Calculated properties

## monoclinic Nb5ZrC4 (C2/m)
r²SCAN results
V/N: 13.5 Å^3/atom

## orthorhombic Cu6BaGe2S8 (Pbcm)
HSE results
V/N: 19.2 Å^3/atom

## tetragonal ReWHf (I4mm)
r²SCAN results
V/N: 17.0 Å^3/atom

## monoclinic Sn4Au2Pt (C2/m)
r²SCAN+rVV10 results
V/N: 22.7 Å^3/atom

## orthorhombic V2GdO4 (Pnma)
r²SCAN+rVV10 results
V/N: 10.8 Å^3/atom

## tetragonal CdSr3O (P4/mmm)
r²SCAN results
V/N: 28.4 Å^3/atom

## In2V2O7 (C2/m)
HSE results
V/N: 13.3 Å^3/atom

## orthorhombic AgY2Se (Cmcm)
r²SCAN+rVV10 results
V/N: 24.2 Å^3/atom